An O atom (bonded to 1 In and 2 Ga; 3.86 Å from the defect) at an O vacancy holding one H (charge -1; as H on metal; the missing O was bonded to 3 In and 1 Ga; nearest metals In at 2.1 Å, In at 2.3 Å, Ga at 2.4 Å, In at 2.6 Å and Ga at 3.7 Å) in amorphous InGaZnO4 was studied in r2SCAN (remark: such values missed their lab check; a learned potential made the glass; metals trap two of the electrons, and in HSE06 such forms are almost never as stable as charge +1), where its ¹⁷O QCC (C_Q) equals 5.32 MHz and its quadrupolar asymmetry equals 0.33.
An O atom (bonded to 2 In, 1 Ga and 1 Zn at 2.04 to 2.22 Å) in amorphous In-Ga-Zn oxide (In:Ga:Zn = 4:1:1) (defect-free, quenched sample 4) was studied in LAK on r²SCAN geometries (remark: such values missed their lab check; a learned potential made the glass), where its ¹⁷O QCC (C_Q) equals 2.87 MHz.
An O atom (bonded to 3 In and 1 Ga; 3.37 Å from the defect) at interstitial H (charge -1; as a hydroxyl; nearest metals In at 2.5 Å, In at 2.5 Å, In at 2.8 Å, In at 3.0 Å and In at 3.1 Å) in a-InGaO (In:Ga = 3:1) was studied in r2SCAN (remark: such values missed their lab check; a learned potential made the glass; it may ionize in a larger cell; metals trap two of the electrons, and in HSE06 such forms are almost never as stable as charge +1; includes a lasting rearrangement of the glass), where its ¹⁷O QCC (C_Q) equals -3.92 MHz and its quadrupolar asymmetry equals 0.44.
An O atom (bonded to 2 Ga and 1 Zn at 1.84 to 1.93 Å) in a-GaZnO (Ga:Zn = 5:1) (sample 1, generated by quenching, no defect introduced) was studied in HSE06 on r²SCAN geometries (remark: such values missed their lab check; a learned potential made the glass), where its ¹⁷O QCC (C_Q) equals 5.43 MHz.
An O atom (neighbours Zn at 1.90 Å (which has 4 O), Zn at 1.96 Å (4 O), In at 2.18 Å (5 O), In at 2.44 Å (6 O); 1.56 Å from the defect) at an O vacancy (charge +2; the missing O was bonded to 3 In and 2 Zn; nearest metals In at 2.0 Å, In at 2.4 Å, Zn at 2.5 Å, Zn at 2.7 Å and In at 2.7 Å) in a-InZnO (In:Zn = 1:1) was studied in r2SCAN (remark: such values missed their lab check; a learned potential made the glass), where its ¹⁷O QCC (C_Q) equals 1.44 MHz and its quadrupolar asymmetry equals 0.49.
An O atom (bonded to 2 In, 1 Ga and 1 Zn at 2.02 to 2.31 Å) in non-crystalline In–Ga–Zn oxide with [In]:[Ga]:[Zn] = 1:3:2 (sample 1, generated by quenching, no defect introduced) was studied in r²SCAN with semicore states (remark: such values missed their lab check; a learned potential made the glass), where its ¹⁷O QCC (C_Q) equals 3.14 MHz.
An O atom (bonded to 2 In and 1 Ga; 2.61 Å from the defect) at interstitial H (charge -1; as H on metal; nearest metals Ga at 1.6 Å, Zn at 1.7 Å, Ga at 2.5 Å, Ga at 3.0 Å and In at 3.0 Å) in non-crystalline In–Ga–Zn oxide with [In]:[Ga]:[Zn] = 2:3:1 was studied in LAK on r²SCAN geometries (remark: such values missed their lab check; a learned potential made the glass; usually not the lowest form at this charge; includes a lasting rearrangement of the glass), where its ¹⁷O QCC (C_Q) equals 4.78 MHz.
An O atom (bonded to 1 In, 1 Ga and 1 Zn at 1.85 to 2.10 Å) in non-crystalline In–Ga–Zn oxide with [In]:[Ga]:[Zn] = 5:1:3 (sample 4, generated by quenching, no defect introduced) was studied in HSE06 on r²SCAN geometries (remark: such values missed their lab check; a learned potential made the glass), where its ¹⁷O QCC (C_Q) equals 4.83 MHz.
An O atom (bonded to 3 In; 3.22 Å from the defect) at interstitial H (charge +1; as a hydroxyl; nearest metals In at 2.5 Å, In at 2.7 Å, Ga at 2.7 Å, In at 2.8 Å and In at 2.9 Å) in non-crystalline In–Ga–Zn oxide with [In]:[Ga]:[Zn] = 10:1:1 was studied in LAK on r²SCAN geometries (remark: such values missed their lab check; a learned potential made the glass; includes a lasting rearrangement of the glass), where its ¹⁷O QCC (C_Q) equals 4.19 MHz.
An O atom (bonded to 1 Ga and 2 Zn; 2.97 Å from the defect) at an O vacancy (charge +2; the missing O was bonded to 2 In and 1 Zn; nearest metals In at 2.6 Å, In at 2.6 Å, Zn at 2.9 Å, Ga at 3.1 Å and In at 3.5 Å) in non-crystalline In–Ga–Zn oxide with [In]:[Ga]:[Zn] = 3:1:1 was studied in LAK on r²SCAN geometries (remark: such values missed their lab check; a learned potential made the glass; includes a lasting rearrangement of the glass; the sign means little, as η is near 1), where its ¹⁷O QCC (C_Q) equals -4.12 MHz.
Within LAK on r²SCAN geometries, an O atom (bonded to 2 In and 1 Ga; 3.75 Å from the defect) at an O vacancy holding two H (charge +2; as one H on metal and a hydroxyl; the missing O was bonded to 1 In, 1 Ga and 2 Zn; nearest metals In at 1.8 Å, Zn at 2.0 Å, Zn at 2.2 Å, Ga at 2.4 Å and Zn at 3.6 Å) in amorphous In-Ga-Zn oxide (In:Ga:Zn = 2:1:1) (remark: such values missed their lab check; a learned potential made the glass) is found to have a ¹⁷O QCC (C_Q) of 5.40 MHz.
Within r²SCAN with semicore states, an O atom (bonded to 3 In at 2.06 to 2.11 Å) in amorphous In2O3 (sample 4, generated by quenching, no defect introduced) (remark: such values missed their lab check; a learned potential made the glass) is found to have a ¹⁷O QCC (C_Q) of 6.09 MHz.
An O atom (bonded to 3 In at 2.07 to 2.14 Å) in non-crystalline In–Ga–Zn oxide with [In]:[Ga]:[Zn] = 4:2:3 (sample 3, generated by quenching, no defect introduced) was studied in LAK on r²SCAN geometries (remark: such values missed their lab check; a learned potential made the glass), where its ¹⁷O QCC (C_Q) equals 3.00 MHz.
An O atom (bonded to 1 In and 3 Zn; 3.86 Å from the defect) at interstitial H (charge +1; as a hydroxyl; nearest metals Zn at 2.4 Å, In at 2.5 Å, In at 2.7 Å, Ga at 3.0 Å and In at 3.0 Å) in non-crystalline In–Ga–Zn oxide with [In]:[Ga]:[Zn] = 3:1:2 was studied in r2SCAN (remark: such values missed their lab check; a learned potential made the glass; the sign means little, as η is near 1), where its ¹⁷O QCC (C_Q) equals 2.56 MHz and its quadrupolar asymmetry equals 0.97.
An O atom (bonded to 3 Ga; 3.11 Å from the defect) at an O vacancy holding one H (charge +1; as H on metal; the missing O was bonded to 3 Ga; nearest metals Ga at 1.7 Å, Ga at 2.0 Å, Ga at 2.0 Å, Ga at 2.9 Å and Ga at 3.1 Å) in amorphous Ga2O3 was studied in HSE06 on r²SCAN geometries (remark: such values missed their lab check; a learned potential made the glass), where its ¹⁷O QCC (C_Q) equals 6.13 MHz.
An O atom (neighbours Zn at 1.95 Å (which has 5 O), Zn at 1.96 Å (4 O), Zn at 2.07 Å (4 O), In at 2.20 Å (4 O); 3.38 Å from the defect) at an O vacancy (charge 0; the missing O was bonded to 2 In and 2 Zn; nearest metals Zn at 1.7 Å, In at 1.7 Å, In at 2.3 Å, Zn at 3.0 Å and Ga at 3.5 Å) in non-crystalline In–Ga–Zn oxide with [In]:[Ga]:[Zn] = 1:1:2 was studied in r2SCAN (remark: such values missed their lab check; a learned potential made the glass; the structure isn't a minimum in HSE06; the sign means little, as η is near 1), where its ¹⁷O QCC (C_Q) equals -0.90 MHz and its quadrupolar asymmetry equals 0.89.
Within r²SCAN with semicore states, an O atom (bonded to 3 Ga at 1.85 to 1.91 Å) in non-crystalline In–Ga–Zn oxide with [In]:[Ga]:[Zn] = 1:2:1 (sample 1, generated by quenching, no defect introduced) (remark: such values missed their lab check; a learned potential made the glass) is found to have a ¹⁷O QCC (C_Q) of 4.44 MHz.
An O atom (bonded to 2 In and 1 Ga; to 3 In and 1 Ga without the defect; 3.24 Å from the defect) at an O vacancy (charge 0; the missing O was bonded to 2 In and 1 Ga; nearest metals In at 1.6 Å, In at 1.8 Å, Ga at 2.2 Å, Ga at 3.6 Å and Ga at 3.7 Å) in amorphous In-Ga oxide (In:Ga = 1:1) was studied in HSE06 on r²SCAN geometries (remark: such values missed their lab check; a learned potential made the glass), where its ¹⁷O QCC (C_Q) equals 3.79 MHz.
An O atom (of a hydroxyl; neighbours Ga at 1.87 Å (which has 4 O), Ga at 2.11 Å (6 O), Ga at 2.22 Å (5 O); H at 1.008 Å; 1.01 Å from the defect) at an O vacancy holding two H (charge +2; as one H on metal and a hydroxyl; the missing O was bonded to 1 In and 2 Ga; nearest metals Ga at 1.6 Å, Ga at 2.0 Å, In at 2.6 Å, Ga at 3.2 Å and Ga at 3.3 Å) in non-crystalline In–Ga–Zn oxide with [In]:[Ga]:[Zn] = 1:4:1 was studied in LAK on r²SCAN geometries (remark: such values missed their lab check; a learned potential made the glass; the sign means little, as η is near 1), where its ¹⁷O QCC (C_Q) equals 4.18 MHz and its quadrupolar asymmetry equals 0.95.
Within HSE06 on r²SCAN geometries, an O atom (bonded to 1 In and 2 Zn; to 1 In and 3 Zn without the defect; 2.51 Å from the defect) at an O vacancy holding one H (charge +1; as H on metal; the missing O was bonded to 3 In and 1 Zn; nearest metals Zn at 1.8 Å, In at 2.2 Å, In at 2.4 Å, In at 2.6 Å and In at 3.2 Å) in non-crystalline In–Ga–Zn oxide with [In]:[Ga]:[Zn] = 2:1:2 (remark: such values missed their lab check; a learned potential made the glass) is found to have a ¹⁷O QCC (C_Q) of -2.90 MHz.
An O atom (bonded to 2 Ga and 1 Zn; 2.89 Å from the defect) at an O vacancy holding one H (charge +1; as H on metal; the missing O was bonded to 2 Ga and 1 Zn; nearest metals Ga at 1.8 Å, Zn at 2.3 Å, Ga at 2.3 Å, Zn at 3.1 Å and Ga at 3.1 Å) in non-crystalline In–Ga–Zn oxide with [In]:[Ga]:[Zn] = 1:3:6 was studied in r2SCAN (remark: such values missed their lab check; a learned potential made the glass), where its ¹⁷O QCC (C_Q) equals 5.43 MHz and its quadrupolar asymmetry equals 0.35.
An O atom (bonded to 3 In; 3.28 Å from the defect) at interstitial H (charge +1; as a hydroxyl; nearest metals In at 2.3 Å, In at 2.6 Å, In at 2.7 Å, In at 2.7 Å and Ga at 3.0 Å) in amorphous In-Ga-Zn oxide (In:Ga:Zn = 2:2:1) was studied in LAK on r²SCAN geometries (remark: such values missed their lab check; a learned potential made the glass; includes a lasting rearrangement of the glass), where its ¹⁷O QCC (C_Q) equals -3.37 MHz.
An O atom (bonded to 1 In, 1 Ga and 1 Zn; 3.26 Å from the defect) at interstitial H (charge -1; as H on metal; nearest metals Zn at 1.8 Å, In at 1.9 Å, Ga at 2.9 Å, Zn at 3.1 Å and In at 3.1 Å) in non-crystalline In–Ga–Zn oxide with [In]:[Ga]:[Zn] = 3:2:1 was studied in LAK on r²SCAN geometries (remark: such values missed their lab check; a learned potential made the glass; usually not the lowest form at this charge), where its ¹⁷O QCC (C_Q) equals 5.09 MHz.
An O atom (bonded to 2 In and 2 Zn at 2.10 to 2.24 Å) in non-crystalline In–Ga–Zn oxide with [In]:[Ga]:[Zn] = 5:1:6 (sample 2, generated by quenching, no defect introduced) was studied in LAK on r²SCAN geometries (remark: such values missed their lab check; a learned potential made the glass), where its ¹⁷O QCC (C_Q) equals 1.89 MHz.
Within HSE06 on r²SCAN geometries, an O atom (bonded to 1 In and 3 Zn; 3.06 Å from the defect) at interstitial H (charge -1; as a hydroxyl; nearest metals Zn at 2.4 Å, Zn at 2.4 Å, Zn at 2.6 Å, Zn at 2.8 Å and Zn at 2.9 Å) in amorphous In-Zn oxide (In:Zn = 1:5) (remark: such values missed their lab check; a learned potential made the glass; it may ionize in a larger cell; metals trap two of the electrons, and in HSE06 such forms are almost never as stable as charge +1; includes a lasting rearrangement of the glass) is found to have a ¹⁷O QCC (C_Q) of 1.60 MHz.